| Formula | Space group | Theory | Result |
|---|---|---|---|
| V6P2N | C2/m, monoclinic | r2SCAN | imaginary dielectric function ε2 (interband only) at 3 eV 17; imaginary dielectric function ε2 (interband only) at 5 eV 9.6 |
| Ca2RhIrZn | Imm2 | r2SCAN | shear modulus G 35.4 GPa; E 93.5 GPa; transverse contraction ratio 0.32; ρ 7.21 g/cc; bulk modulus B 81.5 GPa; universal anisotropy index A^U 0.73 |